Computed values

We ran RPBE on a single F adatom on Ru(0001) (remark: not checked against measurements) and found that its E$_{ads}$ (vs. isolated atom, negative = bound) is -3.751 eV. When a lone Co ad-atom on Rh(100) is calculated with RPBE (remark: the same calculation in r2SCAN+rVV10 missed its lab check on metal adatoms), the E$_{ads}$ (vs. isolated atom, negative = bound) is -3.758 eV. We ran RPBE on a single Cu adatom on the Ta_0.75Co_0.25 top layer of Ta(110) (remark: the same calculation in r2SCAN+rVV10 missed its lab check on metal adatoms; the slab's magnetism may be an artefact; the added element's arrangement is assumed) and found that its E$_{ads}$ (vs. isolated atom, negative = bound) is -3.145 eV. When one Co adatom on Co(0001) with substitutional Mg at x = 0.25 in the first atomic layer is calculated with RPBE (remark: the same calculation in r2SCAN+rVV10 missed its lab check on metal adatoms; the added element's arrangement is assumed), the E$_{ads}$ (vs. isolated atom, negative = bound) is -3.787 eV.